the reaction Rh(cyclo[C(CH2)CHCHCHCH])(chd)* → Rh(chd)* + cyclo[C(CH2)CHCHCHCH]* on Rh(100), chd: 1,3-cyclohexadiene by r²SCAN+rVV10//rev-vdW-DF2 (remark: the same calculation in rev-vdW-DF2 missed its lab check; an adsorbate's ring lies on the surface, and has nearly left its metal) → activation barrier from the adsorbed reactant 0.13 eV
loss of one H atom from adsorbed CH$_3$CH(CH$_3$)OH to the Ru(0001) surface, leaving CH$_3$C(CH$_3$)OH* and H*, at a CH$_3$ precoverage of 5.9 per nm², 1.02 nm² surface supercell by rev-vdW-DF2 (remark: this method missed its lab check on clean surfaces' barriers) → activation barrier from the adsorbed reactant 1.27 eV, energy of the transition state relative to the gas-phase reactant 0.68 eV, energy of the transition state less that on the clean surface, both relative to the gas 0.78 eV
decomposition of SiCH3* into CH3* and Si* over Co/Si-terminated CoSi2(110) by RPBE//rev-vdW-DF2 → activation barrier from the adsorbed reactant 1.70 eV
bond-scission step SiCl$_2$N(C(CH$_3$)(NCH$_3$))(CH$_3$)* -> SiClN(C(CH$_3$)(NCH$_3$))(CH$_3$)* + Cl* on Ni/Si-terminated NiSi(010) in the b < a < c axis setting by optB88-vdW//rev-vdW-DF2 (remark: the same calculation in rev-vdW-DF2 missed its lab check) → activation barrier from the adsorbed reactant 0.13 eV
the reaction NH3* → NH2* + H* on Ir(211) precovered with 14.6 F per nm², 1.09 nm² cell by rev-vdW-DF2 (remark: this method missed its lab check on clean surfaces' barriers; the layer has a lower arrangement that the search missed; the barrier may be too high, as the path starts above the reactants' lowest state; the surface itself rearranges; the layer rearranges into a higher form than its reference, and a lower one may exist) → activation barrier from the adsorbed reactant 3.23 eV, energy of the transition state relative to the gas-phase reactant 0.43 eV, energy of the transition state less that on the clean surface, both relative to the gas 0.97 eV
H elimination from adsorbed CH$_2$OH to adsorbed HCHO on Si-terminated ZrSi$_2$(021) (lattice axes c < a < b) by optB88-vdW//rev-vdW-DF2 (remark: the same calculation in rev-vdW-DF2 missed its lab check) → activation barrier from the adsorbed reactant 0.75 eV
surface reaction HI_ad → H_ad + I_ad on Mo(110) in the presence of 10.7 preadsorbed F per nm², 1.12 nm² surface supercell by RPBE//rev-vdW-DF2 (remark: an adsorbed state may be short-lived; the layer has a lower arrangement that the search missed; the layer rearranges into a higher form than its reference, and a lower one may exist; the saddle is mainly another motion than the bond's breaking; the reactant is unbound in this method, so this means little; the top lies below the separated reactants or products) → activation barrier from the adsorbed reactant -0.19 eV
dissociation of adsorbed MoO$_2$Br$_2$ into adsorbed MoO$_2$Br and Br on I-covered, Si-terminated tetragonal MoSi$_2$(112) (5.6 I nm⁻²), 1.24 nm² surface supercell by rev-vdW-DF2 (remark: this method missed its lab check on clean surfaces' barriers; the surface itself rearranges; the layer rearranges into a higher form than its reference, and a lower one may exist; the search may have missed a lower arrangement of the layer) → activation barrier from the adsorbed reactant 1.23 eV, energy of the transition state relative to the gas-phase reactant -1.09 eV, energy of the transition state less that on the clean surface, both relative to the gas 1.84 eV
the reaction CH3NC(CH2)N* → CH3NC(CH)N* + H* on Al/Cu-terminated θ-CuAl2(101) by r²SCAN+rVV10//rev-vdW-DF2 (remark: the same calculation in rev-vdW-DF2 missed its lab check) → activation barrier from the adsorbed reactant 0.98 eV
the reaction HfCp2Cl* → HfCp2* + Cl* on Hf/N-terminated HfN(100) by rev-vdW-DF2 (remark: this method missed its lab check) → activation barrier from the adsorbed reactant 0.55 eV
reaction Ti(CH3CH(CH2)O)(CH3CH(CH3)O)* → Ti(CH3CH(CH3)O)* + CH3CH(CH2)O* on Si/Ti-terminated Ti5Si3(0001) by RPBE//rev-vdW-DF2 (remark: the program warned about an electronic state) → activation barrier from the adsorbed reactant 1.49 eV
reaction AlH2(dmap)* → AlH(dmap)* + H* on Al-terminated NiAl(100), dmap: 1-dimethylamino-2-propoxide by rev-vdW-DF2 (remark: this method missed its lab check) → activation barrier from the adsorbed reactant 0.53 eV, energy of the transition state relative to the gas-phase reactant -2.73 eV